| Crystal | Symmetry | System | Theory | Remark | Result |
|---|---|---|---|---|---|
| Ag2ZnPbS4 | I-4 | - | LDA | doubtful: it includes the strain energy of another functional's geometry | energy of formation -0.32 eV/atom |
| Fr2RhF5 | P4/mmm | -3% (001) biaxial strain, out-of-plane dimension fixed | r²SCAN+D3(BJ) | - | net moment 0.00 μB/atom |
| B1 magnesium selenide | - | [110]–[001] shear strain: +1.8% | PET-OMAD-S (machine-learned potential) | - | energy relative to the unstrained cell 0.823 meV/atom; shear stress 0.720 GPa |
| TaRu5 | Cmmm | - | r²SCAN+rVV10 | - | volume 14.1 Å³/atom |
| ScZn2SbSO5 | P1 | - | LDA | - | calculated band gap 1.52 eV |
| Cd4TaNbN6 | C2 | - | vdW-DF3-opt1 | - | volume 14.7 Å³/atom |
| CoPt4Ni | P4/mmm | - | PBEsol | - | elastic constant C13 203.7 GPa; elastic constant C33 346.2 GPa; elastic constant C44 124.7 GPa; largest spin moment on one atom 1.998 μB; Poisson's ratio (Hill average) 0.318; longitudinal speed of sound in a polycrystal 4.743 km/s |
| Zr3Co4Ge4 | Immm | under biaxial strain of -2.4% in the (001) plane | r²SCAN | - | lowest optical phonon at the zone centre (negative if imaginary) 107.6 cm⁻¹ |
| Sc2NbZn | P4/mmm | under biaxial strain of -1.2% in the (100) plane | HSE06 | - | density of states within about 0.2 eV of the Fermi level 0.588 states/eV per atom; mean Fermi velocity 4.023 10⁵ m/s; energy relative to the unstrained cell 2.538 meV/atom; mean in-plane stress, positive in tension -1.776 GPa |
| La2Co4SbAs3 | Amm2 | - | PBEsol | - | energy of mixing from LaCo2As2 and LaCo2Sb2 in the I4/mmm structure 9.756 meV/atom; Poisson's ratio (Hill average) 0.269; longitudinal speed of sound in a polycrystal 4.913 km/s; transverse speed of sound in a polycrystal 2.762 km/s; elastic Debye temperature 353.4 K |
| Na3TeO3F3 | R3 | at p = 3 GPa | HSE06 | - | calculated smallest direct gap 4.855 eV |
| Mg2AuIn | Cmmm | - | r²SCAN+rVV10 | - | energy of formation -0.31 eV/atom |